Crystal  System  Theory  Remark  Result
NH3 on fluorinated α-Al2O3(1-102), terminal F density 8.2 nm⁻², bridging F density 8.2 nm⁻²  coverage 0.82 per nm², intact  rev-vdW-DF2//r2SCAN+rVV10  not checked against measurements; the surface is metastable, as it has a lower form; a bond of the surface opens  E_ads (negative for stable adsorption) -1.54 eV
TMA on the clean NiO(100) surface  coverage 0.73 per nm², intact  rev-vdW-DF2//r2SCAN+rVV10  not checked against measurements; no Hubbard U; counts from the monomer, though the vapour can be largely dimers  E_ads (negative for stable adsorption) -2.00 eV
PCl3 on a Si(100)-(2×1) slab whose dimers each hold one OH and one H, with all OH on the same side of the row  coverage 0.85 per nm², intact  r2SCAN+rVV10  not checked against measurements; at best metastable, as a reacted form is lower in r2SCAN+rVV10  E_ads (negative for stable adsorption) -0.45 eV
BH3 on bare TiO2 anatase (101)  coverage 0.86 per nm², intact  RPBE-D3//r2SCAN+rVV10  not checked against measurements; counts from the monomer, though the vapour can be largely dimers  E_ads (negative for stable adsorption) -1.34 eV
Ru(PF3)5 adsorbed on Ru(0001) precovered with 3.8 N per nm²  1.59 nm² cell  optB88-vdW//rev-vdW-DF2  the same calculation in rev-vdW-DF2 missed its lab check on clean surfaces  adsorption energy (negative values indicate binding) -0.89 eV; adsorption energy difference from the bare surface (positive if weaker) -0.15 eV
HNEtMe adsorbed on bare CoSi2(111), ending in a Si-Co-Si trilayer  coverage 0.91 per nm², intact  rev-vdW-DF2  not checked against measurements  E_ads (negative for stable adsorption) -1.36 eV
SiMe3Cl adsorbed on α-cristobalite SiO2(101) with 4.9 F per nm²  coverage 0.61 per nm², intact  r2SCAN+rVV10  not checked against measurements  E_ads (negative for stable adsorption) -0.45 eV
BH2OC(CH3)(CHC(CH3)(O)) adsorbed on Ir(111)  -  optB88-vdW//rev-vdW-DF2  the same calculation in rev-vdW-DF2 missed its lab check; some starts fell apart, so it may be short-lived  adsorption energy (negative values indicate binding) -1.89 eV; formation energy with BH3(g), H2O(g), CH4(g) and H2(g) as reference species 1.59 eV